Computed values

crystal; system; functional; remark; result
amorphous In-Ga-Zn-O (In:Ga:Zn = 2:3:1); "Ga atom (bonded to 5 O; to 4 O without the defect; 3.22 Å from the defect) at interstitial H (charge -1; as H on metal; nearest metals In at 1.8 Å, Ga at 1.9 Å, In at 2.5 Å, Zn at 2.6 Å and In at 3.2 Å)"; DFT-r2SCAN; "not checked against measurements; a learned potential made the glass; usually not the lowest form at this charge; without the cell's charged background, about 0.2 eV higher per unit of positive charge; with the core hole its sign may differ"; "initial-state Ga 1s binding-energy shift (relative to its element's mean in the defect-free film) 0.04 eV; initial-state Ga 1s binding-energy shift (relative to the same atom without the defect) -0.07 eV"
clean (10-10)-oriented GaN surface; "Cl atom (in Cl2HSi; bonded to Si) of reacted SiHCl3 (split into Cl2HSi (on Ga and N) and Cl (on Ga)), coverage 1.01 per nm²"; r2SCAN ΔSCF on r2SCAN+rVV10 geometries; "not checked against measurements; other products may be lower"; "core-level Cl 2p3/2 binding-energy shift (relative to Cl bonded to Si in gaseous SiHCl3) -1.73 eV; initial-state part of the Cl 2p3/2 shift (relative to Cl bonded to Si in gaseous SiHCl3) -0.31 eV; final-state (screening) part of the Cl 2p3/2 shift (relative to Cl bonded to Si in gaseous SiHCl3) -1.42 eV"
zinc-blende gallium monoarsenide; chromium atom occupying a gallium lattice site (Cr(Ga)), charge -1, spin 2, about Cs symmetry, nucleus: As with 3 Ga at 2.41 to 2.43 Å and 1 Cr at 2.51 Å, 2.51 Å from the atom with the most spin; r2SCAN on HSE06 geometries; -; "quadrupole coupling eQVzz/h of ⁷⁵As -95.3 MHz; net spin on the atom (in its Voronoi cell) -0.006 electrons"
reaction Ir(cod)(Cp)* → Ir(Cp)* + cod* on Ir(211) precovered with 7.7 NH per nm²; 1.82 nm² cell, cod: 1,5-cyclooctadiene; harmonic transition-state theory on r2SCAN+rVV10//rev-vdW-DF2; "the same calculation in rev-vdW-DF2 missed its lab check on clean surfaces' barriers; DFT didn't follow the whole path; may be too fast, as any rise to the separated fragments isn't counted"; log10 of the reaction probability per collision from the gas (300 °C, if the layer doesn't block it) -15.0